Calculated properties

r2SCAN+rVV10 run on Bi4Pt2Pd (C2/m) finished: unscreened Drude ħω_p = 5.36 eV, lowest of the three principal unscreened plasma energies = 4.24 eV, lowest volume plasmon energy E_p = 15.41 eV, localised surface plasmon Q factor (−ε_1/ε_2) for 633 nm light = 0.64, solar absorptance at zero transmittance = 30 %, daylight transmittance of a 10 nm film = 24 %
r2SCAN meta-GGA run on Sc5Sb (Cmmm) finished: unscreened Drude ħω_p = 2.47 eV, lowest volume plasmon energy E_p = 14.12 eV, localised surface plasmon Q factor (−ε_1/ε_2) for 633 nm light = 0.05, solar absorptance at zero transmittance = 47 %, daylight transmittance of a 10 nm film = 38 %, hyperbolic bandwidth = 0.00 eV
r2SCAN meta-GGA run on RuHf3N (Cmcm) finished: unscreened Drude ħω_p = 2.70 eV, lowest of the three principal unscreened plasma energies = 1.73 eV, lowest volume plasmon energy E_p = 15.13 eV, solar absorptance at zero transmittance = 47 %, daylight transmittance of a 10 nm film = 25 %, hyperbolic bandwidth = 0.00 eV
r2SCAN meta-GGA run on Zn8AgMg3 (P3m1) finished: unscreened Drude ħω_p = 5.46 eV, lowest of the three principal unscreened plasma energies = 5.22 eV, lowest volume plasmon energy E_p = 11.90 eV, localised surface plasmon Q factor (−ε_1/ε_2) for 633 nm light = 0.59, solar absorptance at zero transmittance = 26 %, daylight transmittance of a 10 nm film = 10 %
r2SCAN meta-GGA run on Rh2MoW (Pmm2) finished: unscreened Drude ħω_p = 6.74 eV, lowest of the three principal unscreened plasma energies = 6.21 eV, lowest volume plasmon energy E_p = 10.58 eV, solar absorptance at zero transmittance = 36 %, daylight transmittance of a 10 nm film = 13 %, hyperbolic bandwidth = 0.00 eV
r2SCAN meta-GGA run on CoCu3S4 (I-42m) finished: unscreened Drude ħω_p = 4.13 eV, lowest of the three principal unscreened plasma energies = 4.04 eV, lowest volume plasmon energy E_p = 3.34 eV, above-plasmon transparency window width = 0.00 eV, localised surface plasmon Q factor (−ε_1/ε_2) for 633 nm light = 0.39, solar absorptance at zero transmittance = 45 %
r2SCAN meta-GGA run on IrRhLu2 (Fm-3m) finished: unscreened Drude ħω_p = 4.16 eV, lowest volume plasmon energy E_p = 11.84 eV, localised surface plasmon Q factor (−ε_1/ε_2) for 633 nm light = 0.96, solar absorptance at zero transmittance = 36 %, daylight transmittance of a 10 nm film = 46 %, mean imaginary dielectric constant ε₂ due to interband transitions at wavelengths of 800 to 2500 nm = 52
r2SCAN+rVV10 run on LaGeSb (Cmcm) finished: unscreened Drude ħω_p = 4.47 eV, lowest of the three principal unscreened plasma energies = 1.47 eV, lowest volume plasmon energy E_p = 14.35 eV, solar absorptance at zero transmittance = 45 %, daylight transmittance of a 10 nm film = 33 %, hyperbolic bandwidth = 0.52 eV